Computed values

B$_4$NTiY$_2$ [No. 194] by r2SCAN => total magnetic moment per atom 0.00 μB/atom
I$_{15}$La$_5$S$_8$ [No. 8] by r2SCAN => total magnetic moment per atom 0.00 μB/atom
calcium bromide chloride [No. 65] by PBE => total magnetic moment per atom 0.00 μB/atom
ScIrInAl4 [P4/mmm] by r2SCAN => total magnetic moment per atom 0.00 μB/atom
La2RhCd [Fm-3m] by r2SCAN => total magnetic moment per atom 0.00 μB/atom
Lu$_5$O$_9$Y [No. 8] by r2SCAN => total magnetic moment per atom 0.00 μB/atom
Ag$_5$InSe$_4$ [No. 4] by r2SCAN+rVV10 => total magnetic moment per atom 0.00 μB/atom
lanthanum monochloride [No. 166] by r2SCAN => total magnetic moment per atom 0.47 μB/atom